Computed values

- amorphous InGaZnO4 of low density (5.53 g/cm³), Ga atom (with a share of the trapped electrons; neighbours O at 1.89, 1.89 and 1.91 Å; nearest metal In at 2.73 Å; 1.66 Å from the defect) at an O vacancy (charge 0; the missing O was bonded to 2 In and 1 Ga; nearest metals In at 1.5 Å, Ga at 1.7 Å, In at 2.5 Å, Zn at 3.2 Å and In at 3.5 Å): LAK ΔSCF on r2SCAN geometries (remark: not checked against measurements; a learned potential made the glass) XPS chemical shift ΔE_b of the Ga 2p level relative to its mean in the defect-free film -0.32 eV